{"compound": "Y2ScInN4", "space_group": "Pmmm, No. 47", "system": "+2.25% shear strain between [100] and [010]", "method": "DFT (PBE)", "electron effective mass [m_e]": 0.20}